Task: estimate the r2SCAN result for Ti8In4BN3 (P-3m1).
Answer: Re ε<sub>r</sub> at 633 nm wavelength 3.5 and imaginary part of the relative permittivity at 633 nm 20

Q: What does r2SCAN give for Hf6RuAs2 (P-62m)?
A: The theoretical E<sub>g</sub> (with SOC) is 0.00 eV.

Task: estimate the r2SCAN result for FrBH<sub>4</sub> (#216).
Answer: nearest-neighbour B–H distance 1.23 Å and nearest-neighbour Fr–H distance 3.20 Å

Task: estimate the r²SCAN+U+rVV10 shifted to the HSE06 gap result for Cr<sub>2</sub>ZnF<sub>12</sub> (#2).
Answer: refractive index at 589 nm at 31° to the c axis 1.86, refractive index n at 10° from [100] (λ = 589 nm) 1.88 and refractive index n at 22° from [010] (λ = 589 nm) 1.94